First-principles data

At the HSE level, a Fe–Zn defect pair (Fe_{i}–Zn_{Si}) in c-elemental silicon (charge 0, spin 2, about Cs symmetry, nucleus: Si with 4 Si at 2.34 to 2.36 Å, 4.81 Å from the atom with the most spin, mean of 2 alike) shows a spin density integrated over the atom's Voronoi cell of 0.033 electrons, an integrated s spin density inside the atomic PAW sphere of 0.003 electrons, an atomic p spin population ρ_p (PAW sphere) of 0.015 electrons and an atomic d spin population ρ_d (PAW sphere) of 0.001 electrons.